gaseous CdS⁻, doublet, anion of: cadmium monosulfide / ωB97X-D3(BJ) / Cd–S separation 2.321 Å